Computed values

Within DFT (r2SCAN), tetragonal Al<sub>4</sub>C<sub>2</sub>SeS (I-4) (remark: no self-trapped carrier was found) is found to have a hole self-trapping energy of 0.00 eV. Within r²SCAN+rVV10, orthorhombic CdTmCsTe<sub>3</sub> (Cmcm) (remark: no self-trapped carrier was found) is found to have a hole self-trapping energy of 0.00 eV. cubic BeZn<sub>3</sub>Te<sub>4</sub> (P-43m) was studied in r²SCAN+rVV10 (remark: no self-trapped carrier was found), where its hole self-trapping energy equals 0.00 eV. Within DFT (r2SCAN), ZnO (F-43m) (remark: no self-trapped carrier was found) is found to have a hole self-trapping energy of 0.00 eV. orthorhombic WYB<sub>4</sub> (Pbam) was studied in DFT (r2SCAN) (remark: no self-trapped carrier was found), where its hole self-trapping energy equals 0.00 eV. Within DFT (r2SCAN), triclinic Sn<sub>3</sub>Rb<sub>2</sub>O<sub>7</sub> (P-1) is found to have a hole self-trapping energy of 0.89 eV, a depth of the self-trapped hole's level of 1.99 eV and a depth of the level of a hole self-trapped on O of 1.99 eV. BaGa2Te4 (I422) was studied in DFT (r2SCAN) (remark: no self-trapped carrier was found), where its hole self-trapping energy equals 0.00 eV. LiCu2PS4 (I-42m) was studied in DFT (r2SCAN) (remark: no self-trapped carrier was found), where its hole self-trapping energy equals 0.00 eV. rhombohedral Sn<sub>2</sub>O<sub>3</sub> (R-3) was studied in r²SCAN+rVV10 (remark: no self-trapped carrier was found), where its hole self-trapping energy equals 0.00 eV. orthorhombic ZnLaCsTe<sub>3</sub> (Cmcm) was studied in DFT (r2SCAN) (remark: no self-trapped carrier was found), where its hole self-trapping energy equals 0.00 eV. Within DFT (r2SCAN), rhombohedral InZnAsSe (R3m) (remark: no self-trapped carrier was found) is found to have a hole self-trapping energy of 0.00 eV. tetragonal Al<sub>2</sub>GeTe (I-42d) was studied in r²SCAN+rVV10 (remark: no self-trapped carrier was found), where its hole self-trapping energy equals 0.00 eV.